DFT results

formula  case  functional  remark  log10(r_net / s⁻¹) per site at 150 °C, competing reactions neglected  log10(r_net / s⁻¹) per site at 250 °C, competing reactions neglected  log10(r_net / s⁻¹) per site at 350 °C, competing reactions neglected
amorphous HfO2 with 6.7 OH per nm²  reaction HfCl4 → HfCl3* + Cl* at a full inhibitor layer of imidazole (bound by imidazole + OH* → C3H3N2* + H2O; 3.3 per nm²), 1.19 nm² cell, gas at 10 Pa  transition-state theory on rev-vdW-DF2//r²SCAN+rVV10  not checked against measurements; from a constrained structure, not a true saddle; one patch of a glass that a learned potential made; the product can fall back, so it assumes a further step that takes 1 s; with estimated vibrations  -5.9  -4.5  -3.7